Simulation summary

Formula; Symmetry; Theory; L* value; a* value; Colour coordinate b*; CIELAB chroma C*
intermetallic Zr2PdIn; P4/mmm; r2SCAN; 75; 1; 4; 4
lanthanum nickel arsenide LaNiAs2; Cmcm; r2SCAN; 76; 0.00; 4; 4
intermetallic BaPdAuIn; R3m; r2SCAN; 78; 6; 10; 12
As2C2Ta3Ti; P3m1; r2SCAN; 77; 2; 6; 6